We ran DFT-HSE06 on Hf4CO3 (space group Pm-3m) and found that its volume is 11.8 Å³/atom. We ran rVV10 on Mg2Bi3As (space group C2) and found that its volume is 31.8 Å³/atom. When α-GeS (+0.8% uniaxial strain along [001]) is calculated with r²SCAN+rVV10, the longest distance from S to its first shell of neighbours is 2.441 Å and the mean transverse strain is -0.156 %. When RuSi (space group Pnma) is calculated with PET-OMat-S (machine-learned potential), the energy of formation is -0.56 eV/atom. In experiments on RuSi (phase not stated), the formation enthalpy is -84.5 kJ/mol (298 K). We ran PBE0 on KNaZrCl6 (space group I-4) and found that its calculated band gap is 5.67 eV. When MgWS4 (space group P2/c) is calculated with PET-OMAD-S (machine-learned potential), the bulk modulus is 65 GPa. When Ge3Si2C (space group I-4m2) (-1% biaxial strain in the (001) plane) is calculated with DFT-r2SCAN, the lattice constant a is 3.660 Å, the lattice constant c is 15.92 Å, the density is 4.455 g/cm³, the mean distance to the nearest neighbour is 2.228 Å, the shortest distance from C to its first shell of neighbours is 2.124 Å and the longest distance from C to its first shell of neighbours is 2.124 Å. We ran MACE-MPA-0 (machine-learned potential) on Ga4NP2Sb (space group P3m1) (-1% uniaxial strain along [1-100]) and found that its energy relative to the unstrained cell is 0.305 meV/atom and its uniaxial stress, positive in tension is -0.512 GPa. When Ba2Zn2SiSn (space group P-6m2) is calculated with DFT-PBEsol, the calculated band gap is 0.00 eV. We ran DFT-HSE06 on LiNaAl2S4 (space group I-4) and found that its energy of formation is -1.37 eV/atom. We ran DFT (LDA) on Cd2SSe (space group I-42d) (remark: without LO-TO splitting) and found that its top optical phonon is 285 cm-1. We ran SCAN+rVV10 on Cd2HgZnSe3S (space group Pmm2) and found that its volume is 25.9 Å³/atom.